{"formula": "monoclinic HfO2", "sg": "P21/c, no. 14", "case": "Ca-vacancy pair (CaHf–VO), charge +1, spin 1/2, on the O site with 3 Hf at a mean 2.08 Å, about C1 symmetry, nucleus: Hf with 7 O at 2.02 to 2.24 Å, 2.12 Å from the atom with the most spin", "xc": "r2SCAN on HSE06 geometries", "remark": "this charge is never the stable one", "net spin on the atom (in its Voronoi cell) [electrons]": -0.013}